DFT results

With GGA-PBEsol, we obtain for the neutral Ga vacancy (next to 4 As) in ordered GaAs0.5Sb0.5 (R3m) (32-site supercell) an average outward displacement of the defect's nearest neighbors of -0.194 Å and a largest atomic shift in the host crystal of 0.308 Å.